Simulation summary

compound, space group, method, remark, total magnetic moment per atom [μB/atom]
cubic antiperovskite La3AlN, -, DFT-r2SCAN, -, 0.00
La1 O6 Sb1 Sr2, P21/c, DFT-r2SCAN, -, 0.00
scheelite-type AgReO4, -, DFT-r2SCAN, -, 0.00
Y2NiGe, P21/m, DFT-r2SCAN, -, 0.00
Rb2InGe4As7, Pmn21, r2SCAN+rVV10, -, 0.00
As2 Te1, P-3m1, r2SCAN+D4, -, 0.00
Li2 Mg3 Si2, P2/m, DFT-r2SCAN, -, 0.00
C1 Hf6 N2, P42/mnm, DFT-r2SCAN, -, 0.00
Pd1 Pt7, Fm-3m, DFT-r2SCAN, the magnetic order is undecided, 0.20
willemite-type Zn2GeO4, -, r2SCANh, -, 0.00
Ni2 Si1 Te2, P63/mmc, r2SCAN+rVV10, -, 0.00
Co2 Ge7 Sm3, Cmmm, DFT-r2SCAN, 4f moments left out, 0.00
Co3 Ti2 Zr1, P4/mmm, DFT-r2SCAN, -, 0.47
Cu1 In12 O28 V3, P1, DFT-r2SCAN, -, 0.00
Ti3GeO8, Cmmm, DFT-r2SCAN, -, 0.00
InGa2N3, Cmc21, HSE06+D3, -, 0.00
Hf6ON2, P-31m, DFT-r2SCAN, -, 0.00
Cd4 F6 O1, P42/nmc, DFT-r2SCAN, -, 0.00
Al2 Ba3 Ge3, Cmcm, DFT-PBEsol, -, 0.00
Ca1 Ga1 P1, P4/nmm, DFT-r2SCAN, -, 0.00
Al4 C4 Si1, P63cm, DFT-r2SCAN, -, 0.00
MnAl2Si, P63/mmc, r2SCAN+rVV10, -, 0.00
MgRuGa, I4mm, DFT-r2SCAN, -, 0.00
N8 Ti5 Zr3, R-3m, DFT-r2SCAN, -, 0.00